At the DFT (r2SCAN) level, ytterbium iron boride (YbFeB$_{4}$) (space group Pbam) shows a density of states at the Fermi energy of 0.33 per eV per atom.
At the DFT (r2SCAN) level, the Mg-Cu-Ga compound Mg$_{6}$CuGa (space group I4/mmm) shows an occupation n_3d per Cu atom of 9.8, a normalized first moment of the occupied Cu 3d projected density of states about E$_{F}$ of -3.21 eV, an occupation n_4s per Ga atom of 1.7, a normalized first moment of the occupied Ga 4s projected density of states about E$_{F}$ of -6.45 eV, an occupation n_4p per Ga atom of 3.7 and a normalized first moment of the occupied Ga 4p projected density of states about E$_{F}$ of -2.87 eV.
At the r2SCAN+rVV10 level, CsBSe$_{3}$ (space group P2$_{1}$/c) shows an elastic tensor component C$_{44}$ of 8.8 GPa, an elastic tensor component C$_{55}$ of 7.8 GPa, an elastic tensor component C$_{66}$ of 11.0 GPa, an elastic tensor component C$_{15}$ of 0.5 GPa, an elastic tensor component C$_{25}$ of 1.5 GPa and an elastic tensor component C$_{35}$ of -14.2 GPa.
At the DFT (r2SCAN) level, Th$_{6}$AsSe$_{2}$S$_{3}$ (space group C2/m) shows an Im ε$_{inter}$ at ħω = 3 eV of 3.1 and an Im ε$_{inter}$ at ħω = 5 eV of 5.2.
At the DFT (r2SCAN) level, manganese nickel arsenide (MnNi$_{5}$As) (space group P4/mmm) shows a real part of the relative permittivity at 633 nm of -5.7 and an imaginary dielectric function ε$_{2}$(633 nm) of 26.
According to DFT (r2SCAN), calcium manganese nitride (Ca$_{2}$MnN$_{3}$) (space group P$\bar{1}$) has a total magnetic moment per atom of 0.0 μB/atom.
According to DFT (r2SCAN), cesium rubidium gadolinium fluoride (CsRb$_{2}$GdF$_{6}$) (space group C2/m) has an unsigned quadrupole coupling constant (QCC) of Rb of 12.4 MHz, a frequency of the uppermost Rb NQR line of 6.93 MHz, a principal component of the electric field gradient at the gadolinium site of -3.09 ×10²¹ V/m², a gadolinium electric field gradient (EFG) asymmetry parameter of 0.81, an unsigned quadrupole coupling constant (QCC) of Gd of 94.9 MHz and a frequency of the uppermost Gd NQR line of 52.4 MHz.
At the DFT (r2SCAN) level, the Sr-Mg-Au compound SrMg$_{5}$Au$_{3}$ (space group Cmcm) shows a shortest Mg–Au bond length of 2.67 Å and a shortest Sr–Au bond length of 3.47 Å.
According to DFT (r2SCAN), Ti$_{4}$Al$_{2}$ON (space group P$\bar{3}$m1) has an occupation n_2p per N atom of 4.1 and a normalized first moment of the occupied N 2p projected density of states about E$_{F}$ of -5.53 eV.
According to r2SCAN+rVV10, K3PoS2 (space group P-62m) has a ΔE$_{f}$ of -1.0 eV/atom.
According to DFT (r2SCAN), the Cu-Zn compound Cu$_{6}$Zn (space group R$\bar{3}$) has an unscreened intraband plasma energy of 8.75 eV, a minimum unscreened ħω_p over polarizations of 8.70 eV, a lowest volume plasmon energy E$_{p}$ of 13.52 eV, a localised surface plasmon Q factor (−ε$_{1}$/ε$_{2}$) for 633 nm light of 2.7, a total solar absorptance of an opaque surface of 16 % and a light transmittance τ$_{v}$ of a 10 nm layer of 44 %.
According to DFT (r2SCAN), scandium zirconium tin carbide (ScZr$_{2}$SnC) (space group P4/mmm) has a volume per atom of 19 Å³ per atom.